Simulation summary

Crystal, Symmetry, System, Functional, Result
TiW3, No. 40, -, DFT-PBE, calculated band gap 0.00 eV
MgAl2O4, No. 160, (0001)-plane biaxial strain: -1%, DFT-PBE, mean electron effective mass 0.37 m_e